{"compound": "reaction AlOF(g) + e⁻ → AlF⁺(g) + O(g) + 2e⁻", "method": "B2GP-PLYP-D3(BJ)//ωB97X-D3(BJ)", "remark": "not checked against measurements", "thermochemical reaction threshold ΔE(0 K) [eV]": 13.76}
{"compound": "reaction TaHF₃(g) + e⁻ → TaHF₂⁺(g) + F(g) + 2e⁻", "method": "B2GP-PLYP-D3(BJ)//ωB97X-D3(BJ)", "remark": "not checked against measurements", "thermochemical reaction threshold ΔE(0 K) [eV]": 14.12}
{"compound": "gas-phase electron-impact dissociative ionization SeO₂ + e⁻ → O⁺ + SeO + 2e⁻", "method": "CCSD(T)//ωB97X-D3(BJ)", "remark": "not checked against measurements", "thermochemical reaction threshold ΔE(0 K) [eV]": 17.73}
{"compound": "electron-impact fragmentation of HNCO gas into the cation HNC⁺ and the atomic anion O⁻", "system": "parent molecule: isocyanic acid", "method": "r2SCAN-D4//ωB97X-D3(BJ)", "remark": "not checked against measurements", "thermochemical reaction threshold ΔE(0 K) [eV]": 16.52}
{"compound": "electron-impact fragmentation of SF₄Br gas into the cation SF₄⁺ and the atomic anion Br⁻", "method": "r2SCAN-D4//ωB97X-D3(BJ)", "remark": "not checked against measurements; a species has a lower, rearranged form; the neutral has a lower form", "thermochemical reaction threshold ΔE(0 K) [eV]": 7.80}
{"compound": "the gas-phase dissociative ionization e⁻ + SiF2(OEt) → SiF2⁺ + OEt + 2 e⁻", "method": "CCSD(T)//ωB97X-D3(BJ)", "remark": "not checked against measurements; a structure keeps a stray imaginary mode", "thermochemical reaction threshold ΔE(0 K) [eV]": 13.65}
{"compound": "gas-phase dissociative ionization e⁻ + SiMe3(NEt2) → SiMe2(NEt2)⁺ + CH3 + 2 e⁻", "method": "CCSD(T)//ωB97X-D3(BJ)", "remark": "not checked against measurements", "thermochemical reaction threshold ΔE(0 K) [eV]": 9.17}
{"compound": "gas-phase dissociative electron attachment e⁻ + SiMe2(OH)2 → SiMe(OH)2⁻ + CH3", "method": "PBE0-D3(BJ)//ωB97X-D3(BJ)", "remark": "not checked against measurements", "thermochemical reaction threshold ΔE(0 K) [eV]": 2.98}
{"compound": "reaction InCl₂(NSi₂H₆)(g) + e⁻ → InCl(NSi₂H₆)⁺(g) + Cl(g) + 2e⁻", "method": "r2SCAN-D4//ωB97X-D3(BJ)", "remark": "not checked against measurements", "thermochemical reaction threshold ΔE(0 K) [eV]": 11.21}
{"compound": "the gas-phase ion-pair formation e⁻ + SiMe(OEt) → Si(OEt)⁺ + CH3⁻ + e⁻", "method": "ωB97M-V//ωB97X-D3(BJ)", "remark": "not checked against measurements", "thermochemical reaction threshold ΔE(0 K) [eV]": 9.07}
{"compound": "the gas-phase dissociative ionization e⁻ + TaF4(OSiMe3) → TaF3(OSiMe3) + F⁺ + 2 e⁻", "method": "ωB97M-V//ωB97X-D3(BJ)", "remark": "not checked against measurements", "thermochemical reaction threshold ΔE(0 K) [eV]": 23.54}
{"compound": "the gas-phase dissociative ionization e⁻ + PhNO2 → C6H4NO2⁺ (SMILES O=[N+]([O-])c1[c]cccc1) (rearranged) + H + 2 e⁻", "system": "parent molecule: nitrobenzene", "method": "ωB97M-V//ωB97X-D3(BJ)", "thermochemical reaction threshold ΔE(0 K) [eV]": 12.47}
{"compound": "the gas-phase dissociative ionization e⁻ + HfCl2Br2 → HfCl2Br⁺ + Br + 2 e⁻", "method": "CCSD(T)//ωB97X-D3(BJ)", "remark": "not checked against measurements", "thermochemical reaction threshold ΔE(0 K) [eV]": 12.23}
{"compound": "the gas-phase dissociative electron attachment e⁻ + SiHBr2I → SiBr2I + H⁻", "method": "PBE0-D3(BJ)//ωB97X-D3(BJ)", "remark": "not checked against measurements", "thermochemical reaction threshold ΔE(0 K) [eV]": 2.86}
{"compound": "electron-impact dissociative attachment of BiI₂ gas forming BiI and I⁻", "method": "CCSD(T)//ωB97X-D3(BJ)", "remark": "not checked against measurements", "thermochemical reaction threshold ΔE(0 K) [eV]": -1.37}
{"compound": "gas-phase ion-pair formation e⁻ + GeH2(tBu) → GeH2⁻ + tBu⁺ + e⁻", "method": "CCSD(T)//ωB97X-D3(BJ)", "remark": "not checked against measurements", "thermochemical reaction threshold ΔE(0 K) [eV]": 7.60}
{"compound": "dissociative electron attachment to gas-phase CHF₂CF₂CH₂F producing CHF₂CF₂⁻ and CH₂F", "system": "parent molecule: 1,1,2,2,3-pentafluoropropane", "method": "CCSD(T)//ωB97X-D3(BJ)", "remark": "not checked against measurements", "thermochemical reaction threshold ΔE(0 K) [eV]": 2.44}
{"compound": "dissociative electron attachment to gas-phase Rh(PF₃)₃ forming PF₃⁻ and Rh(PF₃)₂", "method": "ωB97M-V//ωB97X-D3(BJ)", "remark": "not checked against measurements", "thermochemical reaction threshold ΔE(0 K) [eV]": 1.64}
{"compound": "gas-phase dissociative ionization e⁻ + GaH2Me → GaHMe + H⁺ + 2 e⁻", "method": "r2SCAN-D4//ωB97X-D3(BJ)", "remark": "not checked against measurements", "thermochemical reaction threshold ΔE(0 K) [eV]": 16.92}
{"compound": "dissociative electron attachment to gas-phase V(OH)₄ producing V(OH)₃⁻ and OH", "method": "PBE0-D3(BJ)//ωB97X-D3(BJ)", "remark": "not checked against measurements", "thermochemical reaction threshold ΔE(0 K) [eV]": 2.94}
{"compound": "the gas-phase dissociative ionization e⁻ + Zn(GeH3)Cl → ZnCl + GeH3⁺ + 2 e⁻", "method": "B2GP-PLYP-D3(BJ)//ωB97X-D3(BJ)", "remark": "not checked against measurements", "thermochemical reaction threshold ΔE(0 K) [eV]": 10.88}
{"compound": "electron-impact ion-pair formation from gas-phase HCOOH giving rearranged O₂CH⁺ and H⁻", "system": "parent molecule: formic acid", "method": "B2GP-PLYP-D3(BJ)//ωB97X-D3(BJ)", "remark": "not checked against measurements", "thermochemical reaction threshold ΔE(0 K) [eV]": 11.63}
{"compound": "gas-phase ion-pair formation e⁻ + dmae → CH2NMe2⁻ + HCHO⁺ + e⁻", "system": "parent molecule: 2-dimethylaminoethoxyl radical", "method": "PBE0-D3(BJ)//ωB97X-D3(BJ)", "remark": "not checked against measurements", "thermochemical reaction threshold ΔE(0 K) [eV]": 11.51}
{"compound": "gas-phase dissociative electron attachment e⁻ + EtCp → C7H8⁻ (SMILES CCC1=CC=C[C]1) + H", "system": "parent molecule: ethylcyclopentadienyl radical", "method": "ωB97M-V//ωB97X-D3(BJ)", "remark": "not checked against measurements", "thermochemical reaction threshold ΔE(0 K) [eV]": 3.25}
{"compound": "gas-phase electron-impact dissociative ionization TaHCl + e⁻ → H⁺ + TaCl + 2e⁻", "method": "CCSD(T)//ωB97X-D3(BJ)", "remark": "not checked against measurements; includes a large, rough spin-orbit shift; a ground state's spin is unsure", "thermochemical reaction threshold ΔE(0 K) [eV]": 16.39}
{"compound": "electron-impact fragmentation of TaH₂Cl₃ gas into the cation TaHCl₃⁺ and the atomic anion H⁻", "method": "ωB97M-V//ωB97X-D3(BJ)", "remark": "not checked against measurements", "thermochemical reaction threshold ΔE(0 K) [eV]": 9.16}
{"compound": "the gas-phase dissociative ionization e⁻ + Si(SiH3)F2 → Si(SiH3)F + F⁺ + 2 e⁻", "method": "CCSD(T)//ωB97X-D3(BJ)", "remark": "not checked against measurements", "thermochemical reaction threshold ΔE(0 K) [eV]": 22.71}
{"compound": "dissociative electron attachment to gas-phase Mo(C₂H₄)(CO)₅ producing Mo(CO)₅⁻ and C₂H₄", "method": "ωB97M-V//ωB97X-D3(BJ)", "remark": "not checked against measurements", "thermochemical reaction threshold ΔE(0 K) [eV]": -0.59}
{"compound": "gas-phase dissociative ionization e⁻ + ZnH(OSiMe3) → ZnH⁺ + OSiMe3 + 2 e⁻", "method": "B2GP-PLYP-D3(BJ)//ωB97X-D3(BJ)", "remark": "not checked against measurements", "thermochemical reaction threshold ΔE(0 K) [eV]": 12.56}
{"compound": "the gas-phase dissociative electron attachment e⁻ + GeCl3(NiPr2) → GeCl2(NiPr2)⁻ + Cl", "method": "ωB97M-V//ωB97X-D3(BJ)", "remark": "not checked against measurements", "thermochemical reaction threshold ΔE(0 K) [eV]": 0.71}
{"compound": "the gas-phase dissociative electron attachment e⁻ + BEt2 → BEt + C2H5⁻", "method": "CCSD(T)//ωB97X-D3(BJ)", "remark": "not checked against measurements", "thermochemical reaction threshold ΔE(0 K) [eV]": 3.19}
{"compound": "the gas-phase ion-pair formation e⁻ + Mo(tBu)Cl5 → Mo(tBu)Cl4⁺ (as loosely held pieces) + Cl⁻ + e⁻", "method": "r2SCAN-D4//ωB97X-D3(BJ)", "remark": "not checked against measurements; the neutral has a lower form", "thermochemical reaction threshold ΔE(0 K) [eV]": 5.08}